DFT results

## monoclinic AgCu5Sn2 [Pm]
GGA-PBE results
remark: doubtful
DOS near E_F (about ±0.2 eV): 0.275 states/eV per atom